Computed values

## orthorhombic vanadium tin oxide (V3SnO8) [Immm]
r2SCAN meta-GGA results
mean distance from V to its 6 nearest neighbours: 1.938 Å